Calculated properties

| formula | space group | system | theory | remark | result |
|---|---|---|---|---|---|
| Ge(001)-(2×1) with no spectator adsorbates around the reaction site | - | reaction NH2* → NH* + H* (decomposition of an adsorbed fragment; the group's H moves to a surface Ge atom that is three or more bonds from its site, and its N atom bonds to a surface Ge atom that is bonded to its site) at the two atoms of one dimer (Ge-NH2 and Ge-H), 2.56 nm² surface cell | rev-vdW-DF2//r2SCAN+rVV10 | not checked against measurements | ΔrE 0.65 eV; ΔEr to the product at the lowest-energy site found 0.53 eV |
| Sr-Nb co-doped m-HfO₂ (P21/c), 3.12 cat% Sr and 6.25 cat% Nb | - | unstressed, disorder represented by a single Hf₂₉Nb₂SrO₆₄ quasirandom cell | DFT (PBEsol) | not checked against measurements | mean high-frequency relative permittivity 5.07 |
| amorphous gallium zinc oxide with an atomic Ga:Zn ratio of 2:1 | - | O atom (bonded to 3 Ga at 1.84 to 2.10 Å), quenched sample no. 8, free of defects | r2SCAN with semicore states | such values missed their lab check; a learned potential made the glass | oxygen-17 quadrupolar coupling C_Q 4.87 MHz |
| w-AlN | - | Hf on the Al site, total spin moment of 1 μB in the 0 charge state and 2 μB in the -1 charge state | HSE06 hybrid DFT | the spin is unsure; such values missed their lab check | free-to-bound emission linewidth at 0 K (hole capture in charge state -1) 0.52 eV |
| gas-phase ligand exchange RhCl3 + Si(CH3)3(N(CH3)2) → Rh(N(CH3)2)Cl2 + SiCl(CH3)3 | - | - | ωB97M-V//ωB97X-D3(BJ) | not checked against measurements; a ground state's spin is unsure | reaction enthalpy ΔHr (298 K) -100.7 kJ mol⁻¹; reaction Gibbs energy ΔrG at 100 °C and 1 bar -105.9 kJ mol⁻¹; reaction Gibbs energy ΔrG at 200 °C and 1 bar -107.3 kJ mol⁻¹; reaction Gibbs energy ΔrG at 300 °C and 1 bar -108.7 kJ mol⁻¹; reaction Gibbs energy ΔrG at 400 °C and 1 bar -110.2 kJ mol⁻¹ |
| an O vacancy near the interface of orthorhombic HfO2(100) on amorphous Al2O3 | - | 4.2 Å into the amorphous Al2O3 from interface 1, at a site bonded to 3 Al | HSE06 hybrid DFT | one site in one model; a metastable level; not converged with the cell's size; a lower structure may be missing; this method missed its lab check; includes rebonding | ε_vert(+2 → +1) − E_VBM(orthorhombic HfO₂) 5.81 eV; energy gained by relaxing the defect in charge state +1 from the geometry of charge state +2 1.88 eV; ε_vert(+1 → +2) − E_VBM(orthorhombic HfO₂) 1.37 eV; energy gained by relaxing the defect in charge state +2 from the geometry of charge state +1 2.56 eV; ΔQ = (Σ mi ΔR_i²)^½ between charge states +2 and +1 11.5 amu^½ Å |
| reaction AlH2* + CuI* → AlH2I* + Cu* on Cu(111) | - | - | harmonic transition-state theory on optB88-vdW//rev-vdW-DF2 | the same calculation in rev-vdW-DF2 missed its lab check on barriers | log10 of the forward rate constant in s⁻¹ at 200 °C, per site at unit coverages 11.4; log10 of the forward rate constant in s⁻¹ at 300 °C, per site at unit coverages 11.6; log10 of the forward rate constant in s⁻¹ at 400 °C, per site at unit coverages 11.7; log₁₀(k_−1/s⁻¹), reverse step, per site with θ = 1 for each reacting adsorbate, T = 300 °C 11.7 |
| beta-Si₃N₄ | P6₃/m, #176 | complex formed by B on the Si site and O on the N site, 3-coordinate N site, mean N–Si bond length 1.73 Å, spin-only moments 0 μB (charge 0) and 1 μB (charge -1) | r2SCAN meta-GGA | one charge is never the lowest (negative U); such values missed their lab check | reorganization energy in charge state 0, from the optimized geometry of charge state -1 1.44 eV; dimensionless Huang–Rhys coupling constant S for the defect relaxing in charge state 0 from its charge -1 geometry 19; effective vibrational energy ħΩ of the charge 0 state along the 0/-1 configuration coordinate 72 meV; effective vibrational energy ħΩ of the charge -1 state along the 0/-1 configuration coordinate 63 meV; free-to-bound emission linewidth at 0 K (hole capture in charge state -1) 0.86 eV |
| Pca2₁ Hf₀.₅Zr₀.₅O₂ with 12.5% Ga on cation sites, compensated by vacancies on 3.12% of O sites | - | (001) epitaxial film, -2% biaxial strain, alloy modeled by one Hf₁₄Zr₁₄Ga₄O₆₂ SQS, polarization reversal of 32 formula units along the lowest path found without constraints | r2SCAN+rVV10 | - | saddle-point volume per cation site 32.33 Å^3; calculated band gap (at the transition state) 3.83 eV |
| gas-phase formation of Mo(HCOO)Br₃ and HBr from MoBr₄ and HCOOH by protonolysis | - | - | ωB97X-D3(BJ) | - | standard entropy of activation at 298 K (p° = 1 bar) on the triplet surface with respect to infinitely separated reactants -152.0 J/(mol K); ZPE correction to ΔH‡ (triplet surface, relative to separated reactants) -8.2 kJ mol⁻¹ |
| amorphous gallium zinc oxide with an atomic Ga:Zn ratio of 5:1 | - | O atom (of a hydroxyl; neighbours Ga at 1.89 Å (which has 4 O), Ga at 2.10 Å (6 O); H at 0.967 Å; 0.97 Å from the defect) at interstitial H (charge -1; as a hydroxyl; nearest metals Ga at 2.4 Å, Ga at 2.5 Å, Ga at 2.8 Å, Ga at 3.0 Å and Ga at 3.2 Å) | HSE06 ΔSCF on r2SCAN geometries | a learned potential made the glass; metals trap two of the electrons; includes a lasting rearrangement of the glass; without the cell's charged background, about 0.2 eV higher per unit of positive charge | O 1s XPS binding energy shift vs. the mean over O atoms in the defect-free film 0.69 eV |
| product complex of the gas-phase protolysis Ir(Me-amd)(CO)2 + HI → IrI(CO)2 + HMe-amd | - | singlet; HMe-amd: N,N'-dimethylacetamidine, Me-amd: N,N'-dimethylacetamidinate | ωB97X-D3(BJ) | - | H–N distance (bond formed in the reaction) 1.01 Å; Mayer bond order (MBO) of the H–N bond created during the reaction 0.93 |
| the reaction H2O2* → OOH* + H* on Rh(111) precovered with 2.5 Me-amd per nm² | - | 1.57 nm² cell, Me-amd: N,N'-dimethylacetamidinate | RPBE//rev-vdW-DF2 | a reactant or product has no intact minimum; the clean surface's value is doubtful; the clean surface's cell may differ in width | transition-state energy relative to that on the clean surface, both referenced to the gas phase 0.00 eV |
| As-for-Ga substitution near the interface of Al₂O₃ with As-terminated In₀.₅Ga₀.₅As(001) | - | d = 5.4 Å from interface 2 into In₀.₅Ga₀.₅As, bottom As-terminated (001) face of In₀.₅Ga₀.₅As facing Al₂O₃, 4-fold As coordination | HSE06 hybrid DFT | one site in one model; one charge is only metastable; not converged with the cell's size; this method missed its lab check | (-1/-2) charge transition level above the VBM of amorphous Al₂O₃ 4.24 eV; trap level (-1/-2) below EC of a-Al₂O₃ 1.19 eV |
| tetragonal GeO₂ | - | Fe on the Ge site, charge 0, spin 1, about D2h symmetry, nucleus: Fe with 6 O at 1.87 to 1.88 Å, part of the defect and with the most spin | HSE06 hybrid DFT | - | atomic spin population (Voronoi partitioning) 1.936 electrons; atomic s spin population ρs (PAW sphere) 0.010 electrons; atomic p spin population ρp (PAW sphere) 0.020 electrons; Nd↑ − Nd↓ in the atom's PAW sphere 1.906 electrons |
| (1̄11)-oriented monoclinic HfO₂ after surface hydroxylation (2.3 × 10¹⁴ terminal and 2.3 × 10¹⁴ bridging OH groups/cm²) | - | surface Hf atom (bonded to 6 O, and to N of the adsorbate; 1.8 Å below the adsorbate-free surface's top heavy atom) beside the adsorbed product of the step O-Sn(NMe2)3* + H2O → O-Sn(NMe2)2(OH)* + HNMe2 (earlier: Sn(NMe2)4 binds at O-H and loses NMe2 as HNMe2), 0.76 nm⁻² coverage | PBEsol ΔSCF on r2SCAN+rVV10 geometries | its lab check passed, but had no case like this; the product may have lower forms; less sure for a transition metal in a compound | Hf 4f7/2 BE shift from the substrate signal 0.07 eV |
| complex of hydrogen with silicon-site phosphorus close to where HfO₂ meets (001)-oriented Si | - | 8.5 Å below the upper HfO₂/Si(001) interface (interface 1), in the Si | HSE06 hybrid DFT | one site in one model; not checked against measurements | energy released on binding a free H atom, with the defect in charge state +1 both before and after 0.66 eV |
| TiN(111), with a full layer of O in the places of the next N, and H on one O in three | - | N atom (in C11H24HfN3, which has no bond to the surface; bonded to 2 C and Hf; one of 2 alike) of reacted HfCp(NMe2)3 (turned into C11H24HfN3 (with H from the slab, with no bond to the surface)), coverage 0.62 per nm² | r2SCAN+rVV10 | an idealized termination; other products may be lower | d_N-C 1.45 Å; d_N-Hf 2.03 Å; vertical distance above the highest heavy atom of the adsorbate-free surface 5.3 Å |
| the reaction H2O* + O* → 2 OH* on Hf/N-terminated HfN(100) | - | - | RPBE//rev-vdW-DF2 | - | transition-state energy relative to the separately adsorbed reactants 0.37 eV |
| PtAl₂ | Fm3̄m, #225 | freestanding 0.21-nm-thick (110)-oriented thin film, conduction along [11̄0] at 300 K, thickness of 1 atomic plane | r2SCAN meta-GGA | not checked against measurements | ballistic-limit G/W 3.42 G₀/nm; Sharvin conductance per unit area 1.27 ×10¹⁵ S/m²; ballistic conductance per area normalized to the bulk value 1.43; bulk-normalized conductivity (CRTA, same τ as bulk) 1.37 |
| decomposition of surface-bound Rh(CH₂CHCH₂)(CO)₂ to surface-bound Rh(CH₂CHCH)(CO)₂ and H on Si-terminated MnP-type RhSi(011) (b < a < c) bearing a Rh precoverage of 20.2 per nm² | - | surface cell area 1.58 nm² | RPBE//rev-vdW-DF2 | the barrier may be too high, as the path starts above the reactants' lowest state; it binds differently on the clean surface | transition-state energy relative to that on the clean surface, both referenced to the gas phase -1.84 eV |
| bare Al(111) | - | ordered monolayer of the phosphonic acid C12H11O3P (R-PO(OH)2 → RPO3H* + ½ H2, R = biphenyl-4-yl), 4.84 molecules per nm², 2 per cell | optB88-vdW on rev-vdW-DF2 geometries | not checked against measurements; noisy by about 0.05 eV | bare-substrate work function 4.23 eV |
| wurtzite GaN | P63mc | Mn on Ga's site next to a vacancy of N, in its lowest form at each charge | DD-r2SCAN | not checked against measurements | relaxation volume ΔV_rel of the -1 charge state, Fermi energy at the valence band edge -1.3 Å^3; relaxation volume ΔV_rel of the -1 charge state, Fermi energy at the conduction band edge -7.3 Å^3; strain derivative of the defect formation energy, dE_f/dε, for biaxial tension in the (001) plane, q = -1, EF at the VBM 65 meV/%; strain derivative of the defect formation energy for uniaxial stress along [100] (tensile strain positive), charge state -1, EF at the VBM, minimum over defect orientations -28 meV/%; max. dE_f/dε over orientations (uniaxial stress ∥ [100], tensile ε > 0, q = -1, EF = E_VBM) 47 meV/% |
| six-coordinate site of α-AlF₃(011̄2) | - | ligand transfer F* + SiHCl(CH3)2 → H* + SiFCl(CH3)2, which hands H to a top Al atom (originally bonded to 6 F), 1.92 nm² surface cell | rev-vdW-DF2//r2SCAN+rVV10 | not checked against measurements | E_ads of the reactant prior to reaction (more negative = stronger binding) -0.93 eV; energy of the separated products relative to the separated reactants 0.44 eV; reaction energy with products still adsorbed, relative to the separated reactants -0.80 eV; product desorption energy 1.24 eV |